Within optB86b-vdW, a PtSSe/PtSe2 van der Waals bilayer in AbC BcA stacking, upper PtSSe layer with Se facing PtSe2, S facing vacuum and Pt in between (sites labeled bottom to top, uppercase for anions and lowercase for cations, strained to the same lattice parameter) (remark: not checked against measurements; sensitive to the choice of valence shells) is found to have an energy relative to AbC AbC stacking of 32.14 meV per unit cell and an interlayer spacing between the facing atomic planes of 3.083 Å. Within optB86b-vdW, a bilayer of ZrSSe (S-Zr-Se from the bottom) in AbC BcA stacking (atomic planes listed from the bottom, A/B/C for anions and a/b/c for cations) (remark: not checked against measurements; sensitive to the choice of valence shells) is found to have an energy relative to AbC AbC stacking of 30.49 meV per unit cell and an interlayer spacing between the facing atomic planes of 3.120 Å. Within r²SCAN+rVV10, a parallel bilayer of CdI2-type ZnI2 with its upper layer shifted 5/12 of the cell's long diagonal from AbC CaB stacking (sites lettered from the bottom, anions in capitals, AbC AbC is at 1/3) (remark: not checked against measurements) is found to have an energy relative to AbC AbC stacking of 7.17 meV per unit cell and an interlayer spacing between the facing atomic planes of 3.638 Å. Within DFT (LDA), ZrSSe (S-Zr-Se from the top) on SnS2 halfway between AbC AbC and AbC BcA stacking (sites labeled bottom to top, uppercase for anions and lowercase for cations, strained to the same lattice parameter) (remark: not checked against measurements) is found to have an energy relative to AbC AbC stacking of 34.15 meV per unit cell, an interlayer spacing between the facing atomic planes of 2.943 Å and an electrostatic potential step (vacuum above minus below) of 73.3 mV. Within r²SCAN+rVV10, a SnSSe/SnSe2 van der Waals bilayer in AbC BcA stacking, upper SnSSe layer with Se facing SnSe2, S facing vacuum and Sn in between (sites labeled bottom to top, uppercase for anions and lowercase for cations, strained to the same lattice parameter) (remark: not checked against measurements) is found to have an energy relative to AbC AbC stacking of 14.60 meV per unit cell, an interlayer spacing between the facing atomic planes of 3.250 Å, an electrostatic potential step (vacuum above minus below) of -301.9 mV, an interlayer shear mode of rigid layers of 13.1 cm-1, an interlayer breathing mode of rigid layers of 26.5 cm-1 and an electron transfer from the lower layer to the upper of 0.07 ×10¹² cm⁻². Within optB86b-vdW, CdCl2 on SnSe2, parallel, at the midpoint between AbC AbC and AbC BcA stacking (sites labeled bottom to top, uppercase for anions and lowercase for cations, strained to the same lattice parameter) (remark: not checked against measurements; sensitive to the choice of valence shells) is found to have an energy relative to AbC AbC stacking of 15.38 meV per unit cell and an interlayer spacing between the facing atomic planes of 3.200 Å. Within rev-vdW-DF2, a parallel bilayer of CdI2-type ZnBr2 on ZrS2, strained to a common lattice, AbC BcA stacked (sites labeled bottom to top, uppercase for anions and lowercase for cations, strained to the same lattice parameter) (remark: not checked against measurements; sensitive to the choice of valence shells) is found to have an energy relative to AbC AbC stacking of 12.34 meV per unit cell and an interlayer spacing between the facing atomic planes of 3.165 Å.